Calculated properties

HfO2 (space group Pca21), Y on Hf's site next to Zr on Hf's site, charge 0, spin 1/2, about C1 symmetry, nucleus: O with 3 Hf at 2.05 to 2.15 Å, 2.7 Å from the atom with the most spin by r2SCAN on HSE06 geometries (remark: the electron may be partly the host's own) => electric quadrupole interaction constant eQV_zz/h of O-17 0.89 MHz, N↑ − N↓ in the atom's Voronoi cell 0.054 electrons